{"formula": "Ca2PI(0001) (R-3m)/La2Zr2O7(110) (Fd-3m)", "xc": "r²SCAN+rVV10", "work of separation [J m-2]": 0.15, "minimum atom–atom distance between film and substrate [Å]": 3.34, "interfacial dipole shift [eV]": -0.24}
{"formula": "LaMg2(100) (Fd-3m)/LaOBr(001) (P4/nmm)", "xc": "r²SCAN+rVV10", "minimum atom–atom distance between film and substrate [Å]": 3.18, "interfacial dipole shift [eV]": -0.19}